Calculated properties

- a single Ir adatom on Au(111) under 3% of biaxial compression: r2SCAN+rVV10 (remark: functionals disagree on its spin) distance to the nearest Au atom (at the easiest hop's saddle) 2.59 Å, height above the clean surface's outermost atom (at the easiest hop's saddle) 1.90 Å, Bader charge (at the easiest hop's saddle) 0.05 e, magnitude of its Hirshfeld spin moment (at the easiest hop's saddle) 1.56 μB